Calculated properties

When Zr5MoC2N4 [P-6m2] is calculated with PET-OMAD-S (machine-learned potential), the bulk modulus is 232 GPa. We ran DFT-PBEsol on ordered Mg₀.₅Cd₀.₂₅Zn₀.₂₅O [No. 160] and found that its calculated smallest direct gap is 1.458 eV.